Simulation summary

Co2GaGe2 (space group P-3m1), (0001) surface, no spin
functional: DFT-r2SCAN
γ_surf: 1.17 J/m^2

orthorhombic Cd2CaSe2S (space group Cmc2_1, #36), (0 1 0) facet
functional: r²SCAN+rVV10
γ_surf: 0.49 J/m^2

fluorite-type Ga2Au, (1 1 1) facet
functional: DFT-r2SCAN
γ_surf: 0.75 J/m^2

tetragonal AlHg2CuSe4 (space group I-4, #82), (1 0 1) facet
functional: r²SCAN+rVV10
remark: may be polar
γ_surf: 0.52 J/m^2

LiRuIn2 (space group Fm-3m), (110) surface
functional: DFT-r2SCAN
γ_surf: 1.01 J/m^2

cubic PtZr (space group Pm-3m, #221), (1 1 0) facet
functional: DFT-r2SCAN
γ_surf: 1.31 J/m^2

cubic AlHo3N (space group Pm-3m, #221), (2 1 1) facet
functional: DFT-r2SCAN
γ_surf: 1.57 J/m^2

monoclinic ordered Ga1.75Al0.25Se5 (space group Cm, #8), (2 0 -1) facet
functional: r²SCAN+rVV10
γ_surf: 0.16 J/m^2

monoclinic Zn2Au5Ag5 (space group C2/m, #12), (3 1 1) facet
functional: DFT-r2SCAN
γ_surf: 0.90 J/m^2

GdAl4 (space group Imma), (105) surface
functional: DFT-r2SCAN
γ_surf: 1.22 J/m^2

Mo2Co3Si (space group P63/mmc), (10-10) surface, no spin
functional: DFT-PBEsol
γ_surf: 3.29 J/m^2

tetragonal AlPt3Fe2 (space group P4/mmm, #123), (1 0 1) facet
functional: DFT-r2SCAN
γ_surf: 2.04 J/m^2

cubic Rh15TiY16 (space group Fm-3m, #225), (1 1 1) facet
functional: DFT-r2SCAN
γ_surf: 1.32 J/m^2

cubic Ni3Sc (space group Pm-3m, #221), (1 0 0) facet
functional: DFT-r2SCAN
γ_surf: 2.16 J/m^2

monoclinic In4Sb2S9 (space group P2_1/m, #11), (0 0 1) facet
functional: r²SCAN+rVV10
γ_surf: 0.41 J/m^2

monoclinic In2Cu2TeS3 (space group C2, #5), (3 0 -1) facet
functional: DFT-r2SCAN
γ_surf: 0.46 J/m^2

tetragonal SnPb3Te4 (space group P4/mmm, #123), (1 1 0) facet
functional: r²SCAN+rVV10
γ_surf: 0.31 J/m^2

monoclinic Sc3Se2S2 (space group C2/m, #12), (3 1 -1) facet
functional: r²SCAN+rVV10
γ_surf: 0.65 J/m^2

Cu2V2O7 (space group Fdd2), (310) surface
functional: DFT-r2SCAN
remark: perhaps lowered by a distortion
γ_surf: 0.57 J/m^2

orthorhombic HfSc3Si8 (space group Pmm2, #25), (1 1 3) facet
functional: DFT (LDA)
γ_surf: 1.71 J/m^2

HfZr2O (space group C2/c), (011) surface
functional: DFT-r2SCAN
γ_surf: 2.06 J/m^2

Mg3HgTe4 (space group P-43m), (331) surface
functional: r²SCAN+rVV10
γ_surf: 0.50 J/m^2

monoclinic Zr9C4O2 (space group C2/m, #12), (1 0 -2) facet
functional: DFT-r2SCAN
γ_surf: 1.90 J/m^2

HfZrRe2 (space group Fm-3m), (110) surface
functional: DFT-r2SCAN
γ_surf: 2.66 J/m^2